Calculated properties

MoCl5 adsorbed on a full inhibitor layer of iodoethane (bound by EtI → C2H5* + I*; 1.7 per nm²), less one molecule per cell, on TiN(100) (clean surface) (lateral cell area: 1.78 nm²) was studied in r²SCAN+rVV10 (remark: its electronic state is in doubt; the inhibitors move aside, over an unknown barrier), where its shortest distance from the molecule's Cl to the surface's Ti equals 2.40 Å, its height of the precursor's Mo above the undisturbed layer's top heavy atom equals -0.5 Å and its net Bader charge of the adsorbed molecule equals -1.37 e. MoCl5 adsorbed on a full inhibitor layer of bis(dimethylamino)dimethylsilane (bound by SiMe2(NMe2)2 → SiC4H12N* + C2H6N*; 1.3 per nm²), less one molecule per cell, on clean C54-TiSi2(001) surface (lateral cell area: 1.57 nm²) was studied in r²SCAN+rVV10 (remark: the slab has a lower form), where its shortest distance from the molecule's Cl to the surface's Ti equals 2.35 Å, its shortest distance from the molecule's Mo to the surface's Si equals 2.51 Å, its height of the precursor's Mo above the undisturbed layer's top heavy atom equals -1.3 Å and its net Bader charge of the adsorbed molecule equals -1.96 e.